Computed values

An O atom (bonded to 2 Ga and 1 Zn at 1.82 to 1.94 Å) (the higher in coupling of 2 such) in reduced-density amorphous InGaZnO₄ (ρ = 4.75 g cm⁻³) (quenched structure 6, no defects) was studied in r2SCAN with semicore states (remark: such values missed their lab check; a learned potential made the glass), where its NQCC C_Q for ¹⁷O equals 6.02 MHz.